- D022 tantalum trialuminide (I4/mmm), (112) facet, slab: large: DFT-r2SCAN r²SCAN adsorption energy of H -0.67 eV
- CaYNi4Si4 (Cmmm), (131) surface, slab: large: DFT-r2SCAN r²SCAN adsorption energy of H -0.50 eV, r²SCAN adsorption energy of N -1.03 eV, hydrogen adsorption energy minus nitrogen adsorption energy with the r2SCAN meta-GGA functional 0.53 eV
- L11 NiCu (R-3m), (01-12) facet: DFT-r2SCAN r²SCAN adsorption energy of H -0.66 eV, r²SCAN adsorption energy of N -0.07 eV, hydrogen adsorption energy minus nitrogen adsorption energy with the r2SCAN meta-GGA functional -0.59 eV
- tetragonal Pd5Be4P (P4/mmm), (001) facet: DFT-r2SCAN r²SCAN adsorption energy of H -0.41 eV, r²SCAN adsorption energy of S -0.62 eV, hydrogen adsorption energy minus sulfur adsorption energy with the r2SCAN meta-GGA functional 0.21 eV
- kappa-Zr9Mo4O3, (10-10) facet: DFT-r2SCAN r²SCAN adsorption energy of H -1.30 eV
- trigonal Li5Au4 (P-3m1), (11-20) facet, slab: large: DFT-r2SCAN (remark: relaxed again to a volume 8% larger than its try's) r²SCAN adsorption energy of H -0.23 eV
- monoclinic Pd3Bi4 (C2/m), (20-1) facet, slab: large: DFT-r2SCAN r²SCAN adsorption energy of H 0.02 eV, ΔE_ads(CO) at the r²SCAN level -0.55 eV, r2SCAN adsorption energy of H relative to that of CO 0.57 eV
- tetragonal BaTi8NbGa26AlO5 (I4mm), (001) facet: DFT-r2SCAN r²SCAN adsorption energy of H 0.02 eV, ΔE_ads(OH) at the r²SCAN level -0.49 eV, r2SCAN adsorption energy of H relative to that of OH 0.51 eV
- 1T-TiTe2 (P-3m1), (0001) surface, slab: large: DFT-r2SCAN r²SCAN adsorption energy of H 0.83 eV, ΔE_ads(OOH) at the r²SCAN level 5.00 eV, r2SCAN adsorption energy of H relative to that of OOH -4.17 eV
- Cu3Se2 (P-421m), (001) surface, slab: large: DFT-r2SCAN r²SCAN adsorption energy of H 0.57 eV, ΔE_ads(CO) at the r²SCAN level -0.93 eV, r2SCAN adsorption energy of H relative to that of CO 1.50 eV
- Pd4Ag5 (I4/mmm), (301) surface, slab: large: DFT-r2SCAN r²SCAN adsorption energy of H -0.49 eV, r²SCAN adsorption energy of S -1.12 eV, hydrogen adsorption energy minus sulfur adsorption energy with the r2SCAN meta-GGA functional 0.63 eV
- Li15Au17 (Fm-3m), (110) surface, slab: large: DFT-r2SCAN r²SCAN adsorption energy of H -0.13 eV, r²SCAN adsorption energy of S -1.37 eV, hydrogen adsorption energy minus sulfur adsorption energy with the r2SCAN meta-GGA functional 1.24 eV
- PtIn (C2/m), (100) surface: DFT-r2SCAN r²SCAN adsorption energy of H -0.56 eV, r²SCAN adsorption energy of S -0.70 eV, hydrogen adsorption energy minus sulfur adsorption energy with the r2SCAN meta-GGA functional 0.14 eV
- tetragonal ZrCo2Al5 (I4/mmm), (001) facet, slab: large: DFT-r2SCAN r²SCAN adsorption energy of H -0.65 eV, r²SCAN adsorption energy of N -1.79 eV, hydrogen adsorption energy minus nitrogen adsorption energy with the r2SCAN meta-GGA functional 1.14 eV
- hexagonal Li2Y3Au3 (P63/mcm): DFT-r2SCAN (remark: −1.01 eV and −0.84 eV on other faces) r²SCAN adsorption energy of H -0.51 eV
- hexagonal ordered Ta1.5Nb0.5S3 (P6322), (0001) facet, slab: large: DFT-r2SCAN r²SCAN adsorption energy of H -0.82 eV